Computed values

| Compound | Symmetry | System | Method | Remark | Result |
|---|---|---|---|---|---|
| theta-Al₂O₃ | - | complex of a hafnium-on-aluminum substitution and hydrogen at an interstitial site (Hf_{Al}–Hᵢ), ground-state configuration in each charge state | HSE06 | the supercell may bias an open shell's anisotropy; not checked against measurements | slope of defect formation energy vs. (001) biaxial tensile strain, charge state -1, Fermi level at VBM -266 meV/%; linear coefficient of E_f(ε) for uniaxial stress in the [100] direction, ε > 0 in tension, charge state -1, εF at the VBM -55 meV/% |
| cubic In₂O₃ | - | complex of a magnesium-on-indium substitution and a tin-on-indium substitution (MgIn–SnIn), ground-state configuration in each charge state | r2SCAN | the supercell may bias an open shell's anisotropy; not checked against measurements | minimum dE_f/dε over defect orientations for biaxial tensile strain in the (001) plane, q = +1, EF at the VBM 46 meV/%; largest (most positive) strain derivative of the formation energy among defect orientations, (001) biaxial tension, charge state +1, Fermi level at the valence band maximum 114 meV/%; lowest slope of formation energy vs. tensile strain among defect orientations, uniaxial stress along [110], charge +1, Fermi level at the valence band maximum 5 meV/%; upper limit over orientations of the formation energy vs. tensile strain slope, uniaxial stress along [110], charge +1, Fermi energy at the valence band edge 70 meV/% |
| orthorhombic HfO₂ | Pca2₁, No. 29 | complex of a lanthanum-on-hafnium substitution and a magnesium-on-hafnium substitution (LaHf–MgHf), ground-state configuration in each charge state | r2SCAN | the supercell may bias an open shell's anisotropy; not checked against measurements | strain derivative of the formation energy in charge state 0 under tensile biaxial strain in the (001) plane -143 meV/%; dE_f/dε (uniaxial stress ∥ [100], tensile ε > 0, q = 0) 69 meV/% |
| low quartz (SiO₂) | - | complex of a sulfur-on-oxygen substitution and the oxygen self-interstitial (S_{O}–Oᵢ), ground-state configuration in each charge state | DD-r²SCAN | the supercell may bias an open shell's anisotropy; not checked against measurements | slope of defect formation energy vs. (001) biaxial tensile strain, charge state +1, Fermi level at VBM -149 meV/%; lowest slope of formation energy vs. tensile strain among defect orientations, uniaxial stress along [100], charge +1, Fermi level at the valence band maximum -119 meV/%; upper limit over orientations of the formation energy vs. tensile strain slope, uniaxial stress along [100], charge +1, Fermi energy at the valence band edge -32 meV/% |
| rutile GeO₂ | P4₂/mnm, No. 136 | cadmium-on-germanium substitution (CdGe), ground-state configuration in each charge state | DD-r²SCAN | the supercell may bias an open shell's anisotropy; not checked against measurements | strain derivative of the formation energy in charge state 0 under tensile biaxial strain in the (001) plane -158 meV/%; dE_f/dε (uniaxial stress ∥ [100], tensile ε > 0, q = 0) -41 meV/% |